Simulation summary

formula  space group  case  functional  remark  result  experiment
In4N3P  Pm, no. 6  C(N) defect (site 2 of 3), sublattice concentration 1/12  HSE  -  calculated gap between filled and empty levels 0.000 eV  -
CoMoP2 (cobalt molybdenum phosphide)  P63/mmc, no. 194  neutral Co(P) defect, 32-atom simulation cell  r²SCAN  -  density of states within about 0.4 eV of the Fermi level 0.410 states/eV per atom; spin polarisation near the Fermi level -4.81 %; net spin moment of the cell 3.517 μB; largest spin moment on one atom 2.149 μB  -
Ti2Pt2CoCu3  Pm  -  r²SCAN  -  volume 13.3 Å³/atom  -
Y3GaO  Cmcm  -  r2SCAN-L  -  density of states within about 0.4 eV of the Fermi level 0.716 states/eV per atom  -
orthorhombic BaSi2  Pnma, no. 62  F(Si) defect (site 1 of 3), with 3.12% fluorine  HSEsol  doubtful: the result may have an error that comes from the set-up or the analysis  largest spin moment on one atom 0.110 μB  -
Ba2LaTaO6  R-3  Re substituting for Ta, 1 in 4  r²SCAN  -  net spin moment of the cell 2 μB  -
LaZrTe3 (lanthanum zirconium telluride)  C2/m, no. 12  -  r²SCAN  -  lattice constant a 15.81 Å; lattice constant b 4.188 Å; lattice constant c 11.69 Å; density 6.429 g/cm³; mean distance to the nearest neighbour 2.980 Å; β of the conventional cell 125.1 °  -
Ti4SnBiN2 (titanium tin bismuth nitride)  P-6m2, no. 187  (11-20) surface, slab thickness = 6.4 Å  HSE12  doubtful: it includes the strain energy of another functional's geometry  surface energy 1.35 J/m2  -
BaCuSi (barium copper silicide)  P-6m2, no. 187  (11-20) surface, slab thickness = 10.3 Å  r2SCAN+SOC  -  density of states within about 0.2 eV of the Fermi level 0.724 states/eV per atom  -
Fe2Al  I41/amd  (001) surface, 11.2 Å film  GGA-PBEsol  -  mean distance to the nearest neighbour 2.484 Å; distance between the film's outermost nuclei 9.216 Å; shortest distance between two atoms 2.447 Å  -
GeS2  I-42d, no. 122  In(Ge) defect, sublattice concentration 1/16  B3PW91  -  calculated widest gap near the Fermi level 3.302 eV; largest spin moment on one atom 0.088 μB  undoped GeS2 (amorphous, glass): optical gap 3.2 eV (approximate)
HfZrTaSe6 (hafnium zirconium tantalum selenide)  P3m1, no. 156  P(Se) defect (site 2 of 6), sublattice concentration 1/24  rVV10  -  substitution energy 1.56 eV  -
Ga3Al5P5As3  Cm  neutral Ga vacancy (site 3 of 3), 32-atom cell, from the pure elements  MACE-MPA-0 (machine-learned potential)  -  formation energy 3.11 eV  -
CaY2Au2AgIn3  Imm2, no. 44  -  r²SCAN  -  lattice constant a 7.802 Å; lattice constant b 13.56 Å; lattice constant c 7.844 Å; density 8.519 g/cm³; mean distance to the nearest neighbour 2.929 Å; mean distance from Ag to its 9 nearest neighbours 2.952 Å  -
Ti2Ta5  I4/mmm  (100) surface, 6.5 Å film  SevenNet-l3i5 (machine-learned potential)  -  surface energy 1.99 J/m2  -
InAl3As4  P3m1  (11-20) surface, 6.1 Å film  HSE  -  electron affinity 4.19 eV  -
Zn2In3MnS8 (zinc indium manganese sulfide)  R-3m, no. 166  -  r²SCAN  -  volume 20.8 Å³/atom  -
AgMnO2  C2/m  (010) surface, 8.6 Å film  TM  not the ground state  electron affinity 3.70 eV  -
Pt-Ni-Cu compound PtNi2Cu3  P3m1, no. 156  (11-20) surface, slab thickness = 7.8 Å  optPBE-vdW  -  density of states within about 0.2 eV of the Fermi level 0.995 states/eV per atom; spin polarisation near the Fermi level -42.86 %; largest spin moment on one atom 0.620 μB  -
ordered InTe0.75S0.25  Pm, no. 6  -  HSE  doubtful: it includes the strain energy of another functional's geometry  formation energy -0.38 eV/atom  -
Sc6SiSe3S2  C2/m, no. 12  In(Sc) defect (site 2 of 2), sublattice concentration 1/18  HSE  doubtful: it includes the strain energy of another functional's geometry  substitution energy 3.57 eV  -
YSiO(11-20) slab  R-3m, no. 166  slab thickness = 3.8 Å  rev-vdW-DF2  -  ionization potential 3.80 eV  -
ReSTe  P-1, no. 2  sheet, layer count 1  TASK  -  ionization potential 5.06 eV  -
HfZr3VN5 (hafnium zirconium vanadium nitride)  I4mm, no. 107  (110) surface, slab thickness = 6.7 Å  HSE  not the ground state  work function 2.14 eV  -